DFT results

With DFT (r2SCAN), we obtain for Sn4Cu3PtLa2 (No. 115) an avg. Bader vol. (La) of 23.3 Å3, an avg. Bader vol. (Pt) of 24.9 Å3, an avg. Bader vol. (Cu) of 17.0 Å3 and an avg. Bader vol. (Sn) of 24.0 Å3. Calculations on Al2InAg2 (No. 127) with DFT (r2SCAN) yield a product of resistivity and electron mean free path along the least favourable axis of 13.4 ×10⁻¹⁶ Ω m². Calculations on recoil-free γ-ray resonance absorption by europium-151 in Al3Ag2Eu (No. 191) with DFT (r2SCAN) yield an isomeric shift of Eu referred to EuF3 of -9.2 mm/s, a quadrupole coupling eQV_zz at the Eu site of 8.72 mm/s, a principal component of the electric field gradient at the europium site of 6.94 ×10²¹ V/m² and an asymmetry parameter η of the Eu EFG tensor of 0.00. Calculations on SrTeF6 (No. 12) with DFT (r2SCAN) yield an electron effective mass at 20° from the normal to the ab plane of 1.8 m_e, a m_e* along b of 2.7 m_e and an electron m* at 20° relative to the a axis of 7.7 m_e.